Si–O bond cleavage in Si(OH)3-OSn(OH)3 (tin silicate cluster model) by H3PO4 in aqueous solution, 3 added explicit waters, c(etchant) = 1 mol/L, along the associative path | ωB97M-V/C-PCM//B3LYP-D4 (remark: this method missed its lab check; the change with temperature is unreliable; the metal has fewer neighbors than in many solids, so may react far more easily than its film; the metal may hold too few waters; forms with a further bridge, which can be much lower, were left out) | log10 of the Eyring rate per bond in s⁻¹ (80 °C, 1 mol/L of etchant): 3.5 | log10 of the Eyring rate per bond in s⁻¹ (160 °C, 1 mol/L of etchant): 5.1
amorphous In-Ga oxide (In:Ga = 3:1), O atom (bonded to 4 In; 3.76 Å from the defect) at interstitial H (charge +1; as a hydroxyl; nearest metals Ga at 2.5 Å, In at 2.6 Å, In at 2.9 Å, In at 3.0 Å and In at 3.1 Å) | HSE06 on r²SCAN geometries (remark: such values missed their lab check; a learned potential made the glass; the sign means little, as η is near 1) | quadrupole coupling C_Q of ¹⁷O: 2.17 MHz
amorphous In-Ga oxide (In:Ga = 2:1), O atom (bonded to 2 In and 2 Ga; 3.41 Å from the defect) at an O vacancy holding one H (charge -1; as H on metal; the missing O was bonded to 2 In and 1 Ga; nearest metals Ga at 1.9 Å, In at 2.1 Å, In at 2.3 Å, In at 3.2 Å and Ga at 3.3 Å) | DFT-r2SCAN (remark: not checked against measurements; a learned potential made the glass; metals trap two of the electrons, and in HSE06 such forms are almost never as stable as charge +1; without the cell's charged background, about 0.2 eV higher per unit of positive charge; with the core hole its sign may differ) | initial-state O 1s binding-energy shift (relative to its element's mean in the defect-free film): 0.24 eV | initial-state O 1s binding-energy shift (relative to the same atom without the defect): 0.19 eV
amorphous InGaZnO4, In atom (bonded to 5 O; 3.20 Å from the defect) at an O vacancy with one H 2.2 Å away (charge -1; as H on metal; the missing O was bonded to 1 In, 1 Ga and 1 Zn; the metals nearest to the vacant site are In at 1.6 Å, Ga at 1.7 Å, Zn at 2.5 Å, Zn at 2.7 Å and Ga at 3.7 Å) | DFT-r2SCAN (remark: not checked against measurements; a learned potential made the glass; metals trap two of the electrons, and in HSE06 such forms are almost never as stable as charge +1; without the cell's charged background, about 0.2 eV higher per unit of positive charge; with the core hole its sign may differ) | initial-state In 1s binding-energy shift (relative to its element's mean in the defect-free film): -0.08 eV | initial-state In 1s binding-energy shift (relative to the same atom without the defect): -0.48 eV
amorphous In-Ga-Zn oxide (In:Ga:Zn = 3:2:1), In atom (with a share of the trapped electrons; neighbours O at 2.19, 2.25, 2.27 and 2.27 Å; nearest metal In at 2.98 Å; 2.76 Å from the defect) at interstitial H (charge -1; as a hydroxyl; nearest metals Ga at 2.5 Å, Ga at 2.6 Å, Ga at 2.6 Å, In at 2.8 Å and In at 2.8 Å) | HSE06 ΔSCF on r²SCAN geometries (remark: not checked against measurements; a learned potential made the glass; it may ionize in a larger cell; metals trap two of the electrons, and in HSE06 such forms are almost never as stable as charge +1; includes a lasting rearrangement of the glass; without the cell's charged background, about 0.2 eV higher per unit of positive charge) | core-level In 3d binding-energy shift (relative to its element's mean in the defect-free film): -0.32 eV
hexagonal La2O3 (P-3m1), Al on La's site next to interstitial H, charge +1, atom: O with 5 La at 2.42 to 2.80 Å, 3.6 Å from the defect | HSE06 ΔSCF on r²SCAN geometries (remark: such values missed their lab check) | core-level O 1s binding-energy shift (relative to the same site in the perfect crystal): -0.16 eV | core-level O 1s binding-energy shift (relative to the mean over O's sites in the perfect crystal): -0.42 eV
step Ir(acac)(CO)2* → Ir(CH3C(O)CC(CH3)O)(CO)2* + H* on the (211) surface of iridium precovered with 7.7 CO species per square nanometre, 1.82 nm² cell, acac: acetylacetonate | harmonic transition-state theory on r²SCAN+rVV10//rev-vdW-DF2 (remark: the same calculation in rev-vdW-DF2 missed its lab check on clean surfaces' barriers; an adsorbed state may be short-lived; it may split as it lands; the barrier may be far too high, as the path may not begin at the reactant's lowest pose; may be too fast, as any rise to the separated fragments isn't counted) | log10 of the forward rate constant in s⁻¹ (200 °C): 6.2 | log10 of the forward rate constant in s⁻¹ (300 °C): 7.4 | log10 of the forward rate constant in s⁻¹ (400 °C): 8.2
SiO2 (amorphous, Si:OH = 6:1, model formula Si36O75H6), reaction Si-OH + H2S → Si-SH + H2O of one molecule with one Si-OH bond, at one 1.62 Å bond picked as typical, with the attacked Si bonded to 4 O, and the leaving O to 1 H and 1 Si at an angle of 114° to the bond, at the transition state | r²SCAN+rVV10 (remark: the glass is a bond-switching model; the highest of 2 saddles) | imaginary wavenumber with the rest of the glass held still: 130 cm-1 | distance from the attacked Si to the leaving O: 2.30 Å | distance from the attacked Si to the molecule's S: 2.18 Å | distance from the molecule's S to the transferred H: 2.39 Å | distance from the leaving O to the transferred H: 0.97 Å
perovskite SrHfO3 with 1 Zn for Hf and 1 O vacancy in 8 formula units, lowest arrangement found, stress-free, space group P1 | HSE06 on r²SCAN+rVV10 geometries (remark: not checked against measurements) | calculated band gap: 3.8 eV
H–Si(100)(2×1) with one Si–H bond per dimer atom, N atom (in C9H24HfN3; bonded to 2 C and Hf; one of 3 alike) of the adsorbed product of the step Si-H* + Hf(NEtMe)4 → Si-Hf(NEtMe)3* + HNEtMe, adsorbed at a surface density of 0.85 × 10¹⁴ per cm² | HSE06 ΔSCF on r²SCAN+rVV10 geometries (remark: not checked against measurements; the product may have lower forms) | core-level N 1s binding-energy shift (relative to N bonded to 2 C and Hf in gaseous Hf(NEtMe)4): -0.03 eV
reaction H2* → 2 H* on Al/Co-terminated CoAl(110) precovered with 7.7 CH3 per nm², surface cell area 0.91 nm² | RPBE//rev-vdW-DF2 | reverse activation barrier from the separately adsorbed products: 2.09 eV | energy of the transition state relative to the gas-phase reactant: 1.48 eV
antipolar orthorhombic (Pbca) ZrO2 doped with 12.5 cat.% Sc, charge-compensated by oxygen vacancies on 3.12% of the O sites, polar-phase (001) in-plane lattice, ε∥ = 0%, this phase in its lowest-energy epitaxial orientation, single quasirandom Zr28Sc4O62 supercell | r²SCAN+rVV10 (remark: not checked against measurements) | energy relative to the polar Pca21 film: -3.0 meV per formula unit
Ru(0001) (clean), band of the Si-F stretch of F bonded to Si (mixed with the Si-F stretch of F bonded to Ru and Si; the lower in wavenumber of 2 such; one mode per cell) at the reacting site before the step F* + SiF3* → SiF4 (earlier: SiF4 dissociates at its bond to F), cell area 1.0 nm² | DFT-PBEsol (remark: not checked against measurements) | infrared intensity (per cell, field normal to the surface): 6.2 km/mol
4H-silicon carbide, P(C)–V(C) complex, at the h site of C and the k site of C, spin moment 0 μB in charge state +1 and 1 μB in charge state 0 | HSE06 + one-dimensional multiphonon theory (remark: one charge is never the lowest (negative U); from an extrapolated curve; other routes probably dominate; such values missed their lab check badly, and real capture can be far faster) | direct multiphonon capture cross-section at 300 K (electron capture at charge +1): 8.7e-16 cm² | direct multiphonon capture cross-section at 150 K (electron capture at charge +1): 1.3e-15 cm² | direct multiphonon capture cross-section at 450 K (electron capture at charge +1): 7.6e-16 cm² | direct multiphonon capture coefficient at 300 K (electron capture at charge +1): 1.7e-08 cm³/s | activation energy of the capture cross-section near 300 K (electron capture at charge +1): -0.01 eV | direct multiphonon capture cross-section at 300 K (hole capture at charge 0): 3e-23 cm²
In-Ga-O in the amorphous phase (In:Ga at. ratio 1:1), Ga atom (with a share of the trapped electrons; neighbours O at 1.89, 1.91 and 1.93 Å; nearest metal Ga at 2.58 Å; 1.56 Å from the defect) at an O vacancy holding one H (charge -1; as H on metal; the missing O was bonded to 1 In and 2 Ga; nearest metals Ga at 1.6 Å, Ga at 1.6 Å, In at 2.3 Å, In at 3.4 Å and Ga at 3.6 Å) | DFT-r2SCAN (remark: such values missed their lab check; a learned potential made the glass; metals trap two of the electrons, and in HSE06 such forms are almost never as stable as charge +1) | quadrupole coupling C_Q of ⁷¹Ga: 25.2 MHz | field-gradient asymmetry η: 0.57
ZnTe (F-43m), N on Te's site, charge -1, Td symmetry, local vibrational mode: the 2nd highest of 2, mostly of atoms other than the defect's N | DFT-r2SCAN | share of the mode's kinetic energy (on a Zn 1.99 Å from the defect's N, the highest in share of 4 such): 0.24 | share of the mode's kinetic energy (on a Zn 1.99 Å from the defect's N, the 2nd highest in share of 4 such): 0.24 | share of the mode's kinetic energy (on a Zn 1.99 Å from the defect's N, the 3rd highest in share of 4 such): 0.24 | share of the mode's kinetic energy (on a Zn 1.99 Å from the defect's N, the 4th highest in share of 4 such): 0.23
Si diffusion along the coincidence interface of Ru(0001) with N-terminated TiN(111), matched at 16:13 surface cells, rotated by 13.9°, TiN strained by 0.3% and 0.3% | RPBE (remark: the same calculation in r2SCAN missed its lab check; an idealized interface) | segregation energy from its most stable site in bulk Ru (negative if bound): -0.54 eV
arsenic-doped γ-InSe, R3m, with As substituting for 6.25% of the Se atoms (1.1×10²¹ /cm³), bulk van der Waals crystal, ordered neutral dopants on the site next to 3 In in the layer's lower half along z, lattice fixed at undoped-host r2SCAN+rVV10 values, 3m site, without spin-orbit coupling | TASK on r²SCAN+rVV10 geometries (remark: not checked against measurements) | calculated band gap of the undoped host: 1.485 eV
OSG (SiCOH) with one methyl group per Si atom (modeled as Si22C22O33H66), reaction Si-O + H2S → Si-SH + H-O of one molecule with one Si-O bond, attack at Si bearing 3 O and 1 C, leaving O attached to 2 Si with a bond angle of 128°, at one 1.65 Å bond selected for a low-energy product | r²SCAN on r²SCAN+rVV10 geometries (remark: not checked against measurements; the glass is a bond-switching model) | energy of the molecule beside the bond before it reacts (relative to the free gas and the empty glass): 0.06 eV
non-crystalline SiCN hydrogenated to 21 at.% H (cell formula Si46N32C26H28), reaction Si-C + H2 → Si-H + H-C of one molecule with one Si-C bond, single site selected for a low product, r(Si–C) = 1.9 Å, 2 N + 2 C on the attacked Si, 3 Si on the leaving C, angles to the bond 110°/117° | r²SCAN+rVV10 (remark: not checked against measurements; the glass is a bond-switching model; this glass's gap and easiest reactions may be those of defects) | energy of the molecule beside the bond before it reacts (relative to the free gas and the empty glass): 0.78 eV
hydroxylated wurtzite ZnO(10-10), with 3.0 terminal OH, 3.0 bridging OH and 3.0 H2O per nm², surface O atom (bonded to Zn, and to Si of the adsorbate; accepting 2 H bonds from O; 0.1 Å above the adsorbate-free surface's top heavy atom) beside the adsorbed product of the step O-H* + SiH2(NEt2)2 → O-SiH2(NEt2)* + HNEt2, coverage 0.75 per nm² | PBEsol ΔSCF on r²SCAN+rVV10 geometries (remark: its lab check passed, but had no case like this; the product may have lower forms) | core-level O 1s binding energy (from the vacuum level of the adsorbate-free surface, calibrated to one measured line): 535.32 eV | core-level O 1s binding-energy shift (relative to the substrate's own line): 0.27 eV
wurtzite aluminum nitride, S(N)–Zn(Al) complex, charge +1, spin 1/2, about Cs symmetry, nucleus: Al with 4 N at 1.87 to 1.91 Å, 1.91 Å from the atom with the most spin, mean of 2 alike | DD-PBE0 on HSE06 geometries | quadrupole coupling eQVzz/h of ²⁷Al: 5.49 MHz | net spin on the atom (in its Voronoi cell): -0.003 electrons
amorphous Ga-Zn oxide (Ga:Zn = 1:2), O atom (bonded to 2 Ga and 1 Zn at 1.87 to 1.98 Å), defect-free, quenched sample 4 | LAK on r²SCAN geometries (remark: such values missed their lab check; a learned potential made the glass) | quadrupole coupling C_Q of ¹⁷O: 3.49 MHz
CuI (F-43m), in tension along [110], other stresses relaxed | HSE06 on r²SCAN geometries (remark: the same calculation in r2SCAN missed its lab check; in r2SCAN an instability sets in before the peak) | ideal tensile strength (estimated at r2SCAN's peak strain): 4.57 GPa